| Formula | Symmetry | System | Functional | Remark | Result |
|---|---|---|---|---|---|
| gaseous GaMe(NMe2) | - | name: (dimethylamido)(methyl)gallium | ωB97M-V//ωB97X-D3(BJ) | - | Ga 4p share of the extra electron's orbital in the relaxed anion 35 %; Ga 4s share of the extra electron's orbital in the relaxed anion 33 %; C 2p share of the extra electron's orbital in the relaxed anion 16 %; share of the extra electron's orbital in the relaxed anion that lies outside the free atoms' occupied shells 5 %; root-mean-square radius of the extra electron's orbital in the relaxed anion 2.1 Å |
| Si on Ta's site in amorphous TaN | - | mean over sites | RPBE on r²SCAN geometries | not checked against measurements; a learned potential made the glass; some hops don't start from their lowest state; sites were chosen for an easy hop of the host's atom | binding energy to a neighbouring Ta vacancy (positive if they attract) 0.18 eV; barrier to hop into a neighbouring Ta vacancy 0.58 eV; activation energy of the vacancy hop relative to Ta's own (barrier difference less binding) -1.13 eV |
| adsorbed CH$_3$CCH$_2$N(CH$_3$)CH$_3$ on Al/Ni-terminated NiAl(110) | - | - | rev-vdW-DF2 | this method missed its lab check | formation energy (against CH4(g), NH3(g) and H2(g)) 4.44 eV |
| H_i in a-Ga-Zn-O (Ga:Zn = 1:5) | - | E$_F$ at the CBM, referenced to ½H$_2$ | HSE06 (relaxed in HSE06) | a learned potential made the glass; not checked against measurements | standard deviation over samples of the formation energy at the most stable site (charge +1) 0.14 eV; standard deviation over samples of the formation energy at the most stable site (charge -1, counting only the hydride at -1) 0.30 eV |
| arsenic triselenide | C2/m | Zn$_{As}$ defect, 4i Wyckoff site, 6 Se neighbours, mean distance 2.68 Å | DD-RSH-CAM | - | distance from the Zn atom to its nearest neighbour, Se (charge -1) 2.49 Å; displacement of the Zn atom from the lattice site (charge -1) 0.53 Å |
| a-InZnO (In:Zn = 1:5) | - | O atom (neighbours Zn at 1.99 Å (which has 4 O), Zn at 2.01 Å (3 O), Zn at 2.05 Å (4 O), In at 2.12 Å (5 O); 2.96 Å from the defect) at an O vacancy holding one H (charge -1; as H on metal; the missing O was bonded to 4 Zn; nearest metals Zn at 1.8 Å, Zn at 1.9 Å, Zn at 2.1 Å, Zn at 2.7 Å and Zn at 3.1 Å) | r2SCAN | not checked against measurements; a learned potential made the glass; it may ionize in a larger cell; metals trap two of the electrons, and in HSE06 such forms are almost never as stable as charge +1; without the cell's charged background, about 0.2 eV higher per unit of positive charge; with the core hole its sign may differ | initial-state O 1s binding-energy shift (relative to its element's mean in the defect-free film) 0.08 eV; initial-state O 1s binding-energy shift (relative to the same atom without the defect) -0.31 eV |
| methylated a-SiO$_2$ (SiOCH model) with 2.8 Si-CH$_3$ and 1.4 OH per nm² | - | reaction O-H* + MoO2Br2 → O-MoOBr2(OH)*, 1.45 nm² supercell, gas pressure 10 Pa | transition-state theory on HSE06-D3(BJ)//r²SCAN+rVV10 | r2SCAN+rVV10 missed its lab check on sticking probabilities; one patch of a glass that a learned potential made; the slab may have a lower form; with estimated vibrations | log10 of the rate constant of the reaction from the adsorbed state in s⁻¹ (250 °C) 1.6 |
| elementary step SiH$_3$Cl* + * → SiH$_3$* + Cl* on Mo(110) | - | - | optB88-vdW//rev-vdW-DF2 | not checked against measurements | reaction energy (each species adsorbed separately) -1.00 eV |
| shorted capacitor of monoclinic (P21/c) ZrO2 (001) between Si-ended CoSi2(001) electrodes | - | 8 cation planes thick, clamped to the polar phase's lattice, twofold axis a along the polar phase's long axis, fluorite-type CoSi2 strained to fit the film, abrupt single-domain model | RPBE on r²SCAN+rVV10 geometries | the same calculation in HSE06 missed its lab check | electron barrier (mean of both interfaces) 0.59 eV; hole barrier (mean of both interfaces) 3.23 eV |
| amorphous In-Zn oxide (In:Zn = 5:1) | - | O atom (bonded to 2 In and 1 Zn; 2.75 Å from the defect) at an O vacancy (charge 0; the missing O was bonded to 1 In and 2 Zn; nearest metals In at 1.7 Å, Zn at 1.7 Å, Zn at 2.6 Å, In at 3.5 Å and In at 3.6 Å) | HSE06 on r²SCAN geometries | such values missed their lab check; a learned potential made the glass | quadrupole coupling C_Q of ¹⁷O 5.38 MHz |
| tantalum disilicide | P6$_2$22 | F bound to the Ta vacancy, F in 2-fold Si coordination | RPBE on rescaled r²SCAN geometries | not checked against measurements | binding energy of interstitial F to the vacancy (positive if they attract, without zero-point energy) 2.34 eV; binding energy of interstitial F to the vacancy (positive if they attract, with zero-point energy from r2SCAN) 2.37 eV |
| amorphous Si3N4 with 4.3 NH2 and 4.3 NH per nm² | - | reaction Mo(CO)6 → Mo(CO)5* + CO at a full inhibitor layer of trichloro(propyl)silane (bound by Si(nPr)Cl3 + H* → SiC3H7Cl2* + HCl; 2.6 per nm²), 1.16 nm² cell | HSE06-D3(BJ)//r²SCAN+rVV10 | not checked against measurements; its edge-sharing tetrahedra may be unusually reactive; one patch of a glass that a learned potential made; the slab has a lower form | transition-state energy (relative to the separated reactants) 1.83 eV; activation barrier (from the adsorbed state) 2.49 eV; shift of the transition-state energy by the inhibitor (inhibited less uninhibited surface, each at its best site) 1.34 eV; reaction energy (from the separated reactants to the adsorbed products) 0.99 eV; reaction energy (from the separated reactants to the separated products) 1.02 eV |
| aqueous reaction Si(NH$_2$)$_3$-N(SiH$_3$)$_2$ + H$_2$PO$_4$⁻ (Si–N scission, SiN_x cluster model) | - | plus 3 explicit H2O, etchant conc. 1 M, proceeding associatively | ωB97M-V/C-PCM//B3LYP-D4 | this method missed its lab check | Gibbs energy of the reactant complex relative to the separated reactants (25 °C) 18.3 kJ/mol; Gibbs energy of the first transition state relative to the separated reactants (Si-O forms, 25 °C) 50.8 kJ/mol; Gibbs energy of the first intermediate relative to the separated reactants (adduct, 25 °C) -4.7 kJ/mol; Gibbs energy of the second transition state relative to the separated reactants (H transfer, 25 °C) 25.8 kJ/mol; Gibbs energy of the second intermediate relative to the separated reactants (adduct, 25 °C) 35.2 kJ/mol; Gibbs energy of the third transition state relative to the separated reactants (Si-N breaks, 25 °C) 36.4 kJ/mol |
| gas-phase ligand exchange Mo(CH2CHCH2)Cp(CO)2 + SiH2Cl2 → MoCpCl(CO)2 + SiH2ClCH2CHCH2 | - | - | ωB97X-D3(BJ) | - | Mo-C distance (reacting bond in the first reactant) 2.20 Å; Mo-C Mayer bond order (reacting bond in the first reactant) 1.98; Hirshfeld charge on the Mo in the first reactant 0.38 e; Si-Cl distance (reacting bond in the second reactant) 2.04 Å; Si-Cl Mayer bond order (reacting bond in the second reactant) 1.18; Hirshfeld charge on the Si in the second reactant 0.35 e |
| gaseous Fe(PF3)3⁻ | - | anion of: tris(trifluorophosphine)iron | ωB97M-V//ωB97X-D3(BJ) | a ground state's spin is unsure | ground-state spin multiplicity 4 |
| tetragonal lead titanate | - | F$_{i}$ defect | DD-RSH-CAM | - | distance from the F atom to its nearest neighbour, Pb (charge +3) 2.03 Å; distance from the F atom to its nearest neighbour, Ti (charge -1) 2.11 Å |